Formula & Symmetry & System & Theory & Energy relative to the unstrained cell [meV/atom] & Uniaxial stress, positive in tension [GPa] \\
\hline
α-Zr & P63/mmc & +2% uniaxial strain along [11-20] & EAM (force field) & 2.783 & 1.940 \\